compound & case & theory & remark & out-of-plane polar cation-anion offset in cation plane 8 [Å] \\
\hline
WZ Al$_{0.67}$Sc$_{0.33}$N(0001) between (0001)-oriented ruthenium plates with no voltage across them & 8 cation planes thick, ordered alloy with zigzag chains of the rarer cation, hcp Ru strained to fit the film, abrupt single-domain model, with 1/3 N removed for each outermost cation at its top interface, polarized away from the top interface, planes counted from the interface that the polarization points away from & r²SCAN+rVV10 & not checked against measurements & 0.56 \\